Computed values

We ran DFT-PBE on MnFeSe2 in P-3m1 (ε = -2.4% along [0001], all other strain components zero) (remark: doubtful) and found that its density of states within about 0.2 eV of the Fermi level is 0.433 states/eV per atom and its spin polarisation near the Fermi level is 39.04 %.
We ran DFT-PBEsol on LaTl3 in Pm-3m (in the unit cell of LaIn3) and found that its density of states within about 0.2 eV of the Fermi level is 0.497 states/eV per atom, its shear modulus (Hill average) is 30.63 GPa, its Young's modulus (Hill average) is 80.39 GPa, its elastic constant C11 is 102.9 GPa, its elastic constant C12 is 55.56 GPa and its elastic constant C44 is 36.40 GPa.
We ran DFT-PBEsol on TiTa2NbC4 in C2/m (uniaxially strained by +2% along [100]) and found that its density of states within about 0.2 eV of the Fermi level is 0.321 states/eV per atom, its energy relative to the unstrained cell is 6.202 meV/atom and its uniaxial stress, positive in tension is 9.437 GPa.
We ran SCAN on PdCo3 in P-6m2 and found that its density of states within about 0.2 eV of the Fermi level is 0.723 states/eV per atom, its mean Fermi velocity is 3.885 10⁵ m/s, its spin polarisation near the Fermi level is -61.80 % and its largest spin moment on one atom is 1.916 μB.
When ordered Si0.5Ge0.4Sn0.1 in R3m is calculated with DFT-PBE, the density of states within about 0.2 eV of the Fermi level is 0.083 states/eV per atom.
We ran DFT-PBEsol on delta-niobium nitride (in the unit cell of ZrN) and found that its density of states within about 0.2 eV of the Fermi level is 0.512 states/eV per atom and its mean Fermi velocity is 7.954 10⁵ m/s.
We ran rev-vdW-DF2 on WMo4 in Fmmm and found that its density of states within about 0.2 eV of the Fermi level is 0.595 states/eV per atom.
When Mg4VN4 in P-43m (-1.2% (001) biaxial strain) is calculated with DFT (LDA), the density of states within about 0.2 eV of the Fermi level is 0.331 states/eV per atom, the spin polarisation near the Fermi level is 99.83 % and the largest spin moment on one atom is 1.118 μB.
We ran DFT-PBEsol on siderite (iron carbonate) (+1.6% (0001) biaxial strain) and found that its density of states within about 0.2 eV of the Fermi level is 0.927 states/eV per atom, its spin polarisation near the Fermi level is -100 %, its largest spin moment on one atom is 3.410 μB, its energy relative to the unstrained cell is 3.418 meV/atom and its mean in-plane stress, positive in tension is 3.814 GPa. In the lab, unstrained FeCO3 (calcite type, R-3c) shows an ordered moment of 5 μB (for Fe, neutron diffraction).
When WLi in Pmma is calculated with DFT-r2SCAN, the density of states within about 0.2 eV of the Fermi level is 0.600 states/eV per atom and the mean Fermi velocity is 4.705 10⁵ m/s.
We ran DFT-r2SCAN on CsAgF3 in I4/mcm (+1.6% biaxial strain in the (001) plane) and found that its density of states within about 0.2 eV of the Fermi level is 0.221 states/eV per atom, its energy relative to the unstrained cell is 0.774 meV/atom and its mean in-plane stress, positive in tension is 0.786 GPa.
We ran PBE+D3(BJ) on TaSnS2Se2 in P3m1 (-1.6% (0001) biaxial strain) and found that its density of states within about 0.2 eV of the Fermi level is 0.309 states/eV per atom and its mean in-plane stress, positive in tension is -2.699 GPa.